Calculated properties

CuSe (P4/nmm)
functional: PBE+D3(BJ)
lattice constant a: 3.702 Å
lattice constant c: 5.225 Å
density: 6.609 g/cm³
mean distance to the nearest neighbour: 2.424 Å
mean spacing of the layers: 5.225 Å
lab value: CuSe (klockmannite, P63/mmc): density 5.99 g/cm³ (natural mineral)

ordered MoSe₀.₅Te₁.₅ (P3m1, #156), neutral point defect V_Te (site 1 of 3), 24 atoms per supercell
functional: DFT-PBE
remark: doubtful
net spin moment of the cell: 0.117 μB
largest spin moment on one atom: 0.039 μB